{"formula": "Ti4WRu3", "sg": "P4/mmm", "xc": "BLYP+SOC", "average DOS within approximately ±0.4 eV of the Fermi level [states/eV per atom]": 0.575}
{"formula": "Fe2CoNi2Ir7", "sg": "Cmmm", "case": "1 + 1 superlattice", "xc": "HSE06", "average DOS within approximately ±0.4 eV of the Fermi level [states/eV per atom]": 0.547, "degree of spin polarisation around EF [%]": 15.26, "maximum local spin moment [μB]": 3.522}
{"formula": "TiNb", "sg": "P-3m1", "case": "2 + 2 superlattice", "xc": "MS-B86bl", "average DOS within approximately ±0.4 eV of the Fermi level [states/eV per atom]": 1.343}
{"formula": "Ta3Sb", "sg": "Pm-3n", "xc": "WC", "average DOS within approximately ±0.4 eV of the Fermi level [states/eV per atom]": 0.552}
{"formula": "RhPb2", "sg": "Cmce", "xc": "SCAN", "average DOS within approximately ±0.4 eV of the Fermi level [states/eV per atom]": 0.468}
{"formula": "CaCdGa3", "sg": "I-4m2", "xc": "r²SCAN", "average DOS within approximately ±0.4 eV of the Fermi level [states/eV per atom]": 0.211}
{"formula": "germanium diselenide", "sg": "P4_2/nmc", "xc": "rev-vdW-DF2", "average DOS within approximately ±0.4 eV of the Fermi level [states/eV per atom]": 0.207}
{"formula": "RhAuCd2In2", "sg": "P4mm", "case": "1 + 1 superlattice", "xc": "LDA", "average DOS within approximately ±0.4 eV of the Fermi level [states/eV per atom]": 0.488}
{"formula": "Mn2FeIr2CoAlGa", "sg": "P-4m2", "case": "2:2 superlattice", "xc": "HSE06", "remark": "doubtful: the cell's symmetry or starting geometry may have kept it from a lower structure", "average DOS within approximately ±0.4 eV of the Fermi level [states/eV per atom]": 0.322, "degree of spin polarisation around EF [%]": -15.38}
{"formula": "SrGa3Al", "sg": "I4mm", "xc": "PBEsol", "average DOS within approximately ±0.4 eV of the Fermi level [states/eV per atom]": 0.245}
{"formula": "Ta2Pd5Ir5", "sg": "P2/c", "case": "2:2 superlattice", "xc": "r²SCAN", "average DOS within approximately ±0.4 eV of the Fermi level [states/eV per atom]": 0.684}
{"formula": "Ti2Tc2NiPdAl2", "sg": "P-4m2", "case": "2 + 2 superlattice", "xc": "PBEsol", "remark": "doubtful: the average over energy may be far from the value at the Fermi level itself, and can even change the other way", "average DOS within approximately ±0.4 eV of the Fermi level [states/eV per atom]": 0.365}